formula & symmetry & functional & result \\
\hline
CeCuSe2 & P21/c & r2SCAN & opposite-spin valence band edge below the VBM 0.49 eV; energy separation between the spin-up and spin-down conduction band minima 0.17 eV \\
orthorhombic Ag2 Au1 Ba1 Zn1 & Imm2 & r2SCAN & L* value 83; redness (a*) 4; CIELAB yellow-blue coordinate b* -1; CIE 1976 a,b chroma 4 \\
monoclinic La1 S4 Tl2 Y1 & P2/m & r2SCAN+rVV10 & electron band mass 1.20 m0 \\
hexagonal F3 K3 Mo2 O6 & P63/mmc & r2SCAN & formation enthalpy -2.52 eV atom⁻¹ \\